SnGe2O5 (P-1)
functional: r²SCAN+rVV10
volume: 11.6 Å³ per atom

Ti3BO (Cmcm, No. 63)
functional: DFT-r2SCAN
density: 4.94 g/cm³
energy above competing phases: 18 meV/atom
cohesive energy: 6.15 eV/atom
states at Fermi level: 0.62 per eV per atom

BeSiAsP (Cc)
functional: DFT-r2SCAN
shear modulus: 70 GPa
Young's modulus: 167 GPa

NiAl3SiN5 (Pbam, No. 55), non-spin-polarized
functional: DFT-r2SCAN
calculated least direct gap: 1.49 eV

ZnCo4Fe6GeO16 (Cm)
functional: DFT-r2SCAN
remark: the magnetic order is undecided
largest atomic moment: 3.87 μB
magnetisation: 1.18 T
size of the spin polarisation at Fermi level: 6 %
lead of parallel spins over the best other order: -86 meV per magnetic atom

TaRh6Sb (Pmmn)
functional: DFT-r2SCAN
density: 12.90 g/cm³
energy above competing phases: 39 meV/atom
cohesive energy: 5.82 eV/atom
states at Fermi level: 0.71 per eV per atom

NbCr2C2 (P-3m1, No. 164), (01-11) surface plane, non-spin-polarized
functional: DFT-PBEsol
surface energy: 2.69 J/m²

VO (P2/c, No. 13)
functional: r²SCAN+U
density: 5.56 g/cm³
energy above competing phases: 29 meV/atom
experiment: VO (cubic, defect NaCl type, Fm-3m): density 5.76 g/cm³

Nb3V2Mn7 (R3m, No. 160)
functional: DFT-r2SCAN
shear modulus: 93 GPa
Young's modulus: 227 GPa

Sc2Si (P2/c)
functional: DFT-r2SCAN
remark: the magnetic order is undecided
largest atomic moment: 0.11 μB
magnetisation: 0.01 T
size of the spin polarisation at Fermi level: 0.00 %

La3NiAlS7 (P63, No. 173)
functional: DFT-r2SCAN
energy of formation: -1.96 eV per atom

LiZn2FeS4 (Pmc21)
functional: DFT-r2SCAN
energy of formation: -0.90 eV per atom